DFT results

## Na$_2$MgGeO$_4$ (No. 7)
HSE06 hybrid DFT results
electronic part of the relative permittivity (ε$_{el}$): 2.50
refractive index (RI): 1.58
refractive index anisotropy (Δn): 0.009
optical reflectivity at photon energies below E$_g$: 0.051
electronic part of the polarisability (α$_{el}$): 8.50 Å³ per formula unit

## Co$_2$V$_2$O$_7$ (No. 12)
HSE06 hybrid DFT results
electronic part of the relative permittivity (ε$_{el}$): 4.95
refractive index (RI): 2.22
refractive index anisotropy (Δn): 0.065
optical reflectivity at photon energies below E$_g$: 0.144
electronic part of the polarisability (α$_{el}$): 17.9 Å³ per formula unit

## Zn$_2$In$_2$S$_5$ (No. 186)
r²SCAN and r²SCAN+rVV10 results
electronic part of the relative permittivity (ε$_{el}$): 7.28
ionic contribution to the dielectric constant: 5.14
refractive index (RI): 2.70
refractive index anisotropy (Δn): 0.176
optical reflectivity at photon energies below E$_g$: 0.211
electronic part of the polarisability (α$_{el}$): 31.7 Å³ per formula unit

## SrV$_3$(BO$_3$)$_4$ (No. 1)
HSE06 hybrid DFT results
electronic part of the relative permittivity (ε$_{el}$): 4.70
refractive index (RI): 2.17
refractive index anisotropy (Δn): 0.338
optical reflectivity at photon energies below E$_g$: 0.136
electronic part of the polarisability (α$_{el}$): 26.7 Å³ per formula unit

## HfZrSi2O8 (I-4m2)
HSE06 hybrid DFT results
electronic part of the relative permittivity (ε$_{el}$): 3.62
refractive index (RI): 1.90
refractive index anisotropy (Δn): 0.054
optical reflectivity at photon energies below E$_g$: 0.097
electronic part of the polarisability (α$_{el}$): 14.5 Å³ per formula unit

## NaSr$_3$Gd(PO$_4$)$_3$F (No. 147)
r²SCAN and HSE06 results
electronic part of the relative permittivity (ε$_{el}$): 2.68
ionic contribution to the dielectric constant: 6.69
refractive index (RI): 1.64
refractive index anisotropy (Δn): 0.027
optical reflectivity at photon energies below E$_g$: 0.058
electronic part of the polarisability (α$_{el}$): 24.2 Å³ per formula unit

## Cd2P3Cl (C2/c)
r2SCAN meta-GGA results
electronic part of the relative permittivity (ε$_{el}$): 7.61
ionic contribution to the dielectric constant: 5.85
refractive index (RI): 2.76
refractive index anisotropy (Δn): 0.238
optical reflectivity at photon energies below E$_g$: 0.219
electronic part of the polarisability (α$_{el}$): 22.3 Å³ per formula unit

## FeGe(BO$_3$)$_2$ (No. 2)
HSE06 hybrid DFT results
electronic part of the relative permittivity (ε$_{el}$): 3.38
refractive index (RI): 1.84
refractive index anisotropy (Δn): 0.110
optical reflectivity at photon energies below E$_g$: 0.087
electronic part of the polarisability (α$_{el}$): 9.46 Å³ per formula unit

## In$_2$TiF$_6$ (No. 164)
r²SCAN+U results
remark: has imaginary modes
electronic part of the relative permittivity (ε$_{el}$): 3.70
refractive index (RI): 1.92
refractive index anisotropy (Δn): 0.098
optical reflectivity at photon energies below E$_g$: 0.100
electronic part of the polarisability (α$_{el}$): 16.4 Å³ per formula unit
maximum polar LO phonon wavenumber: 626 cm⁻¹

## Ba(IO$_3$)$_2$ (No. 15)
HSE06 hybrid DFT results
electronic part of the relative permittivity (ε$_{el}$): 3.12
refractive index (RI): 1.77
refractive index anisotropy (Δn): 0.153
optical reflectivity at photon energies below E$_g$: 0.077
electronic part of the polarisability (α$_{el}$): 16.6 Å³ per formula unit

## BaSrTaN$_3$ (No. 15)
HSE06 hybrid DFT results
electronic part of the relative permittivity (ε$_{el}$): 5.93
refractive index (RI): 2.44
refractive index anisotropy (Δn): 0.255
optical reflectivity at photon energies below E$_g$: 0.175
electronic part of the polarisability (α$_{el}$): 15.6 Å³ per formula unit

## Te2SO4F6 (P212121)
HSE06 hybrid DFT results
electronic part of the relative permittivity (ε$_{el}$): 2.58
refractive index (RI): 1.61
refractive index anisotropy (Δn): 0.087
optical reflectivity at photon energies below E$_g$: 0.054
electronic part of the polarisability (α$_{el}$): 16.4 Å³ per formula unit

## Zn$_4$OS$_3$ (No. 215)
HSE06 hybrid DFT results
electronic part of the relative permittivity (ε$_{el}$): 4.98
refractive index (RI): 2.23
refractive index anisotropy (Δn): 0.000
optical reflectivity at photon energies below E$_g$: 0.145
electronic part of the polarisability (α$_{el}$): 18.9 Å³ per formula unit

## AgInSeS (No. 9)
r²SCAN and r²SCAN+rVV10 results
electronic part of the relative permittivity (ε$_{el}$): 7.41
ionic contribution to the dielectric constant: 3.08
refractive index (RI): 2.72
refractive index anisotropy (Δn): 0.058
optical reflectivity at photon energies below E$_g$: 0.214
electronic part of the polarisability (α$_{el}$): 16.8 Å³ per formula unit

## Sm$_3$CuSiS$_7$ (No. 173)
HSE06 hybrid DFT results
electronic part of the relative permittivity (ε$_{el}$): 6.46
refractive index (RI): 2.54
refractive index anisotropy (Δn): 0.056
optical reflectivity at photon energies below E$_g$: 0.189
electronic part of the polarisability (α$_{el}$): 38.8 Å³ per formula unit

## CaYBiSe4 (P2/m)
r²SCAN and r²SCAN+rVV10 results
electronic part of the relative permittivity (ε$_{el}$): 7.33
ionic contribution to the dielectric constant: 12.7
refractive index (RI): 2.71
refractive index anisotropy (Δn): 0.470
optical reflectivity at photon energies below E$_g$: 0.212
electronic part of the polarisability (α$_{el}$): 32.1 Å³ per formula unit